First-principles data

We ran r²SCAN, Reuss's bound, as under hydrostatic pressure on Y-124 (Ba2YCu4O8) (space group Cmmm) and found that its bulk modulus is 112 GPa. Experiment gives it a bulk modulus of 106 GPa (Birch equation fit to low-pressure data, with B'=39, neutron diffraction under pressure).